Simulation summary

Within r2SCAN meta-GGA, Sc3CuZnCd2Si2 (space group Amm2, #38) is found to have a mean Cd–neighbor distance (12 nearest neighbors) of 2.943 Å. Within r2SCAN meta-GGA, Mg2CdY3PtCu2 (space group Amm2, #38) is found to have a mean Cd–neighbor distance (12 nearest neighbors) of 3.107 Å.